Calculated properties

(101) face of alpha-cristobalite SiO2 carrying 4.9 hydroxyls per square nanometre as single silanols, Hf atom (in C8H19HfN2; bonded to 2 N and C, and to 2 O of the surface) of the adsorbed product of the step O-Hf(NEt2)3* → O-Hf(NEt2)(NEtCHMe)* + HNEt2 (earlier: Hf(NEt2)4 binds at O-H and loses NEt2 as HNEt2), coverage 0.61 per nm²
functional: r2SCAN ΔSCF on r2SCAN+rVV10 geometries
remark: its lab check passed, but had no case like this; its calibration, in a metal, may not carry over; the product may have lower forms; less sure for a transition metal in a compound
BE(Hf 4f7/2) relative to E_vac of the surface prior to adsorption (single-line experimental calibration): 20.73 eV

hydroxyl-covered monoclinic HfO2(-111) with OH densities of 2.3 nm⁻² (terminal) and 2.3 nm⁻² (bridging), Hf atom (in C12H15HfO; bonded to O and 10 C, and to O of the surface) of the adsorbed product of the step O-Hf(MeCp)2(OMe)* + H2O → O-Hf(MeCp)2(OH)* + MeOH (earlier: Hf(MeCp)2Me(OMe) binds at O-H and loses Me as CH4), coverage 0.76 per nm²
functional: HSE06 ΔSCF on r2SCAN+rVV10 geometries
remark: its lab check passed, but had no case like this; its calibration, in a metal, may not carry over; the product may have lower forms; less sure for a transition metal in a compound
BE(Hf 4f7/2) relative to E_vac of the surface prior to adsorption (single-line experimental calibration): 21.20 eV